r²SCAN run on tetragonal Al1 Ge1 Mn6 in No. 123 finished: magnetisation = 0.022 T, spin polarisation at Fermi level = -8 %
r²SCAN run on orthorhombic Cl1 F6 Pu2 in No. 71 finished: magnetisation = 0.76 T, spin polarisation at Fermi level = 100 %
r²SCAN run on orthorhombic Cu1 La2 Pu1 S5 in No. 36 finished: magnetisation = 0.29 T, spin polarisation at Fermi level = 90 %
r²SCAN run on Ti4MnIr5 in P4/mmm finished: magnetisation = 0.39 T, spin polarisation at Fermi level = 0.0 %
r2SCAN+U run on monoclinic Co1 Np1 O6 Sr2 in No. 14 finished: magnetisation = 0.34 T
r2SCAN+rVV10 run on orthorhombic Mn1 Se8 Ta3 in No. 44 finished: magnetisation = 0.058 T, spin polarisation at Fermi level = -20 %
r²SCAN run on cubic Ba2 Ga1 Np1 O6 in No. 225 finished: magnetisation = 0.16 T
r²SCAN run on triclinic Co7 Fe1 Rh2 in No. 2 finished: magnetisation = 1.78 T, spin polarisation at Fermi level = -57 %
r²SCAN run on orthorhombic Al7 Fe5 Zr1 in No. 44 finished: magnetisation = 0.65 T, spin polarisation at Fermi level = -16 %
r²SCAN run on tetragonal In2 Ru3 Y12 in No. 139 finished: magnetisation = 0.032 T, spin polarisation at Fermi level = 18 %
r²SCAN run on monoclinic Ba2 Ca2 Ga3 in No. 12 finished: magnetisation = 0.016 T, spin polarisation at Fermi level = 11 %
r²SCAN run on tetragonal Al1 Ni6 Si1 in No. 123 finished: magnetisation = 0.17 T, spin polarisation at Fermi level = -72 %